Computed values

the gas-phase dissociation MnMe(CO)2 → MnMe(CO) + CO was studied in B2GP-PLYP-D3(BJ)//ωB97X-D3(BJ) (remark: not checked against measurements; spin-contaminated; a structure keeps a stray imaginary mode), where its bond strength (BDE, 0 K) equals 0.59 eV.
the gas-phase dissociation ZnMe(CH2Ph) → ZnMe + CH2Ph was studied in r2SCAN-D4//ωB97X-D3(BJ) (remark: not checked against measurements), where its bond strength (BDE, 0 K) equals 2.38 eV.
Within PBE0-D3(BJ)//ωB97X-D3(BJ), the gas-phase dissociation AlMe2(OMe) → AlMe2 + OCH3 (remark: not checked against measurements) is found to have a bond strength (BDE, 0 K) of 4.71 eV.
Within PBE0-D3(BJ)//ωB97X-D3(BJ), the gas-phase dissociation HfCl2(OEt) → HfCl(OEt) + Cl (remark: not checked against measurements; the spin-orbit correction may lower a closed shell slightly too much) is found to have a bond strength (BDE, 0 K) of 5.27 eV.
the gas-phase dissociation Y(iPr-fmd) → Y + iPr-fmd (iPr-fmd: N,N'-diisopropylformamidinato) was studied in r2SCAN-D4//ωB97X-D3(BJ) (remark: not checked against measurements; an atom's spin-orbit lowering may be too small), where its bond strength (BDE, 0 K) equals 4.32 eV.
the gas-phase bond fission of AsClBr2 yielding AsBr2 + Cl was studied in PBE0-D3(BJ)//ωB97X-D3(BJ) (remark: not checked against measurements), where its bond strength (BDE, 0 K) equals 3.10 eV.
Within B2GP-PLYP-D3(BJ)//ωB97X-D3(BJ), the gas-phase dissociation BuPO3H2 → CH3CH2CH2CH2P(O)OH + OH (parent molecule: butylphosphonic acid) (remark: not checked against measurements) is found to have a bond strength (BDE, 0 K) of 5.03 eV.
the gas-phase dissociation MoOCl(NMe2) → MoCl(NMe2) + O was studied in CCSD(T)//ωB97X-D3(BJ) (remark: not checked against measurements; some of this molecule's thresholds have a large triples correction; a ground state's spin is unsure), where its bond strength (BDE, 0 K) equals 6.61 eV.
the gas-phase dissociation NiCl2(PH3) → NiCl(PH3) + Cl was studied in B2GP-PLYP-D3(BJ)//ωB97X-D3(BJ) (remark: not checked against measurements; the double hybrid and the other functionals disagree), where its bond strength (BDE, 0 K) equals 2.23 eV.
Within r2SCAN-D4//ωB97X-D3(BJ), the gas-phase bond fission of PHF$_2$ yielding PHF + F (remark: not checked against measurements) is found to have a bond strength (BDE, 0 K) of 5.09 eV.
Within ωB97M-V//ωB97X-D3(BJ), the gas-phase dissociation SiF4(NHMe2) → SiF4 + HNMe2 (remark: not checked against measurements) is found to have a bond strength (BDE, 0 K) of 0.55 eV.
Within CCSD(T)//ωB97X-D3(BJ), the gas-phase dissociation AlMeEt → AlMe + C2H5 (remark: not checked against measurements) is found to have a bond strength (BDE, 0 K) of 1.59 eV.
the gas-phase dissociation GaMe(nBu) → GaMe + nBu was studied in r2SCAN-D4//ωB97X-D3(BJ) (remark: not checked against measurements), where its bond strength (BDE, 0 K) equals 1.25 eV.
the gas-phase dissociation GaCl2(OiPr) → GaCl2 + OiPr was studied in PBE0-D3(BJ)//ωB97X-D3(BJ) (remark: not checked against measurements), where its bond strength (BDE, 0 K) equals 3.53 eV.
the gas-phase dissociation SnMeI3 → SnI3 + CH3 was studied in ωB97M-V//ωB97X-D3(BJ) (remark: not checked against measurements), where its bond strength (BDE, 0 K) equals 2.65 eV.
the gas-phase bond fission of BFI$_2$ yielding BFI + I was studied in PBE0-D3(BJ)//ωB97X-D3(BJ) (remark: not checked against measurements), where its bond strength (BDE, 0 K) equals 3.39 eV.
Within ωB97M-V//ωB97X-D3(BJ), the gas-phase dissociation Ru(CO)2(N2) → Ru(CO)2 + N2 (remark: not checked against measurements) is found to have a bond strength (BDE, 0 K) of 0.77 eV.
the gas-phase bond fission of WSCl$_2$ yielding WCl$_2$ + S was studied in ωB97M-V//ωB97X-D3(BJ) (remark: not checked against measurements; a ground state's spin is unsure), where its bond strength (BDE, 0 K) equals 5.45 eV.
the gas-phase dissociation HNEtMe → C2H5 + NHMe (parent molecule: ethylmethylamine) was studied in CCSD(T)//ωB97X-D3(BJ) (remark: not checked against measurements), where its bond strength (BDE, 0 K) equals 3.46 eV.
the removal of one hydrogen atom from a free CH$_2$FCH=CH$_2$ molecule to leave CHFCHCH$_2$ (parent molecule: 3-fluoropropene) was studied in B2GP-PLYP-D3(BJ)//ωB97X-D3(BJ) (remark: not checked against measurements), where its bond strength (BDE, 0 K) equals 3.50 eV.
the gas-phase dissociation SnH3(tBu) → SnH2(tBu) + H was studied in CCSD(T)//ωB97X-D3(BJ) (remark: not checked against measurements), where its bond strength (BDE, 0 K) equals 3.21 eV.
Within PBE0-D3(BJ)//ωB97X-D3(BJ), the gas-phase dissociation ZrCl2(OtBu) → ZrCl(OtBu) + Cl (remark: not checked against measurements; a ground state's spin is unsure) is found to have a bond strength (BDE, 0 K) of 5.34 eV.
the reaction BH$_2$(CO)(g) → BH$_2$(g) + CO(g) was studied in CCSD(T)//ωB97X-D3(BJ) (remark: not checked against measurements), where its bond strength (BDE, 0 K) equals 2.09 eV.
Within B2GP-PLYP-D3(BJ)//ωB97X-D3(BJ), the gas-phase dissociation Mo(C4H6)(CO) → Mo(CO) + 1,3-C4H6 (ligand: butadiene) (remark: not checked against measurements) is found to have a bond strength (BDE, 0 K) of 3.37 eV.
the gas-phase dissociation SiH(OMe)2 → Si(OMe)2 + H was studied in CCSD(T)//ωB97X-D3(BJ) (remark: not checked against measurements), where its bond strength (BDE, 0 K) equals 1.68 eV.
the gas-phase dissociation InMeF2 → InF2 + CH3 was studied in CCSD(T)//ωB97X-D3(BJ) (remark: not checked against measurements), where its bond strength (BDE, 0 K) equals 2.75 eV.
the gas-phase dissociation Al(nPr)Cl2 → AlCl2 + nPr was studied in B2GP-PLYP-D3(BJ)//ωB97X-D3(BJ) (remark: not checked against measurements), where its bond strength (BDE, 0 K) equals 3.31 eV.
the gas-phase dissociation MoMeCl4 → MoCl4 + CH3 was studied in r2SCAN-D4//ωB97X-D3(BJ) (remark: not checked against measurements), where its bond strength (BDE, 0 K) equals 0.95 eV.
the gas-phase dissociation Ti(NEtMe)4 → Ti(NEtMe)3 + NEtMe was studied in PBE0-D3(BJ)//ωB97X-D3(BJ) (remark: not checked against measurements), where its bond strength (BDE, 0 K) equals 3.25 eV.
Within r2SCAN-D4//ωB97X-D3(BJ), the gas-phase dissociation TiCp(NH2)3 → TiCp(NH2)2 + NH2 (remark: not checked against measurements) is found to have a bond strength (BDE, 0 K) of 3.24 eV.
the gas-phase dissociation SnHCl3 → SnHCl2 + Cl was studied in CCSD(T)//ωB97X-D3(BJ) (remark: not checked against measurements), where its bond strength (BDE, 0 K) equals 3.76 eV.
the gas-phase dissociation GaMe3(OH2) → GaMe2(OH2) + CH3 was studied in B2GP-PLYP-D3(BJ)//ωB97X-D3(BJ) (remark: not checked against measurements), where its bond strength (BDE, 0 K) equals 3.26 eV.